First-principles data

InIr₈ [I4/mmm, #139]
functional: MACE-MPA-0 (machine-learned potential)
shear modulus (Hill average): 146.2 GPa
Young's modulus (Hill average): 382.3 GPa
elastic constant C11: 517.6 GPa
elastic constant C12: 210.6 GPa
elastic constant C13: 251.7 GPa
elastic constant C33: 515.9 GPa

arsenic(V) sulfide [Fdd2, #43]
functional: GGA-PBEsol
shear modulus (Hill average): 6.18 GPa
Young's modulus (Hill average): 14.81 GPa
Poisson's ratio (Hill average): 0.198

K2TeBr4 [I4/mmm]
functional: r2SCAN meta-GGA
shear modulus (Hill average): 6.28 GPa
Young's modulus (Hill average): 16.01 GPa
elastic constant C11: 30.18 GPa
elastic constant C12: 7.02 GPa
elastic constant C13: 4.15 GPa
elastic constant C33: 18.90 GPa

Al₁₈Ni₃TiTa₂ [C2, #5]
functional: EAM (force field)
shear modulus (Hill average): 29.97 GPa
Young's modulus (Hill average): 80.11 GPa
highest zone-centre vibration of the computed cell: 306.7 cm⁻¹
energy of mixing from TiNiAl6 and TaNiAl6 in the C2 structure: -0.069 meV/atom
Poisson's ratio (Hill average): 0.337
longitudinal speed of sound in a polycrystal: 5.124 km/s

GaNi₂Si [P4/mmm, #123]
functional: MACE-MPA-0 (machine-learned potential)
shear modulus (Hill average): 32.20 GPa
Young's modulus (Hill average): 90.25 GPa
elastic constant C11: 183.6 GPa
elastic constant C12: 144.0 GPa
elastic constant C13: 141.3 GPa
elastic constant C33: 159.6 GPa

Al₂AuTi₃ [Cmmm, #65]
functional: EAM (force field)
shear modulus (Hill average): 21.44 GPa
Young's modulus (Hill average): 58.96 GPa
Poisson's ratio (Hill average): 0.375
longitudinal speed of sound in a polycrystal: 4.159 km/s
transverse speed of sound in a polycrystal: 1.861 km/s
elastic Debye temperature: 240.1 K

VCoSrBaO₆ [F4̄3m, #216]
functional: GGA-PBEsol
shear modulus (Hill average): 105.0 GPa
Young's modulus (Hill average): 265.1 GPa
highest zone-centre vibration of the computed cell: 716.6 cm⁻¹
Poisson's ratio (Hill average): 0.262
longitudinal speed of sound in a polycrystal: 7.122 km/s
transverse speed of sound in a polycrystal: 4.043 km/s

TiMo6 [Fmmm]
functional: MACE-MPA-0 (machine-learned potential)
shear modulus (Hill average): 92.66 GPa
Young's modulus (Hill average): 248.9 GPa
Poisson's ratio (Hill average): 0.343
longitudinal speed of sound in a polycrystal: 6.428 km/s
transverse speed of sound in a polycrystal: 3.143 km/s
elastic Debye temperature: 419.1 K

NaBC [P-6m2]
functional: AM05
shear modulus (Hill average): 110.3 GPa
Young's modulus (Hill average): 261.6 GPa
elastic constant C11: 494.0 GPa
elastic constant C12: 74.18 GPa
elastic constant C13: 2.69 GPa
elastic constant C33: 219.3 GPa

GaYCl₄ [C2/m, #12]
functional: r2SCAN+rVV10
shear modulus (Hill average): 7.60 GPa
Young's modulus (Hill average): 19.62 GPa
Poisson's ratio (Hill average): 0.291

Bi₃Sc₆TeS₂ [C2/m, #12]
functional: PET-MAD-S 1.6 (machine-learned potential)
shear modulus (Hill average): 40.53 GPa
Young's modulus (Hill average): 101.5 GPa
highest zone-centre vibration of the computed cell: 268.4 cm⁻¹
energy of mixing from Sc2BiTe and Sc2BiS in the R-3m structure: 18.58 meV/atom
Poisson's ratio (Hill average): 0.252
longitudinal speed of sound in a polycrystal: 4.339 km/s

Co2Pt2Cu5 [Imm2]
functional: EAM (force field)
shear modulus (Hill average): 54.56 GPa
Young's modulus (Hill average): 147.5 GPa
highest zone-centre vibration of the computed cell: 257.4 cm⁻¹
energy of mixing from Co4Cu5 and Pt4Cu5 in the I4/mmm structure: -22.00 meV/atom
Poisson's ratio (Hill average): 0.352
longitudinal speed of sound in a polycrystal: 4.294 km/s